Simulation summary

## tetragonal W-Fe-Pt compound WFePt2(100) surface (I4/mmm, tetragonal), film 7.5 angstroms in thickness
HSE06 hybrid DFT results
remark: doubtful: it includes the strain energy of another functional's geometry
γ_surf: 2.54 J m-2

## trigonal Sc-Hf-Ir compound Sc2HfIr2(11-20) surface (P-3m1, trigonal), film 4.5 angstroms in thickness
r2SCAN meta-GGA results
γ_surf: 1.71 J m-2

## PtB (P-3m1), (10-10) surface, 10.6 Å film
DFT (PBEsol) results
γ_surf: 1.80 J m-2

## tetragonal vanadium(II) oxide (VO) (P4/nmm, tetragonal), (001) surface plane, film 4.5 angstroms in thickness
DFT (PBEsol) results
γ_surf: 1.97 J m-2

## Ca2Mg5Y (I4/mmm), (100) surface, 8.0 Å film
HSE06 hybrid DFT results
remark: doubtful: it includes the strain energy of another functional's geometry
γ_surf: 0.71 J m-2

## orthorhombic Ca-Y-Ir-Ga compound CaYIr2Ga(100) surface (Imm2, orthorhombic), film 10.1 angstroms in thickness
HSE06 hybrid DFT results
remark: doubtful: it includes the strain energy of another functional's geometry
γ_surf: 1.33 J m-2

## Au5Zn2Al2 (C2/m), (110) surface, 8.2 Å film
r²SCAN+SOC results
remark: doubtful: it includes the strain energy of another functional's geometry
γ_surf: 0.97 J m-2

## Cu2NiO3 (Pmmn), (010) surface, 9.3 Å film
DFT (PBEsol) results
remark: not the ground state
γ_surf: 1.02 J m-2